crystal	system	functional	remark	core-level As 3d5/2 binding-energy shift (relative to the substrate's own line) [eV]
bare GaAs(110)	surface As atom (bonded to H and 3 Ga; 0.4 Å below the adsorbate-free surface's top heavy atom) beside reacted HCl (split into Cl (on Ga) and H (on As)), coverage 0.74 per nm²	HSE06 ΔSCF on r²SCAN+rVV10 geometries	its lab check passed, but had no case like this; other products may be lower	0.83